We ran r2SCAN ΔSCF on r2SCAN+rVV10 geometries on a surface Ru atom (bonded to 9 Ru, and to Si of the adsorbate; level with the adsorbate-free surface's top heavy atom) beside the adsorbed product of the step SiMe3(NMe2) → SiMe3* + NMe2* on uncovered (0001) face of ruthenium (coverage 0.99 per nm²) (remark: its lab check passed, but had no case like this; the product may have lower forms) and found that its initial-state component of the Ru 3d5/2 binding energy shift with respect to the substrate line is -0.41 eV and its Ru 3d5/2 core-level shift from the substrate line (final-state part only) is -0.02 eV. We ran PBEsol on a perovskite (SrZrO3)_8 cell with 1 O missing and Zn occupying 1 of the Zr positions (lowest arrangement found, stress-free, space group P1) (remark: not checked against measurements) and found that its lowest non-acoustic phonon frequency at the gamma point (39-atom cell, LO-TO splitting omitted) is 59 cm-1 and its highest optical phonon frequency at q = 0 (39-atom cell, no non-analytical correction) is 790 cm-1. We ran PBEsol on HSE06 geometries on the La-W pair (La(Zr)–W(Hf)) in Hf1 O4 Zr1 (Pc, No. 7) (polar orthorhombic phase, Hf and Zr in alternate (001) planes, charge 0, spin 1/2, about C1 symmetry, nucleus: Zr with 7 O at 2.03 to 2.26 Å, 3.48 Å from the atom with the most spin) (remark: hardly checked against measurements for such a metal; the isotropic part lacks core polarization) and found that its b(⁹¹Zr) (axial hf coupling, A∥ = a + 2b) is -0.36 MHz. When the reaction O-H* + O-TiBr3* → (O)2TiBr2* + HBr (later ligand exchange; following O-H* + TiBr4 → O-TiBr3* + HBr; the grafted Ti is bonded to one O and one OH of the surface) on hydroxylated anatase TiO2(001) surface with a terminal OH density of 4.7 nm⁻² (1.28 nm² cell) is calculated with transition-state theory on r2SCAN+rVV10 (remark: this method missed its lab check on barriers), the log10 of the rate constant in s⁻¹ at 100 °C is 7.1, the log10 of the rate constant in s⁻¹ at 200 °C is 8.2, the log10 of the rate constant in s⁻¹ at 300 °C is 8.9 and the log10 of the rate constant in s⁻¹ at 400 °C is 9.4.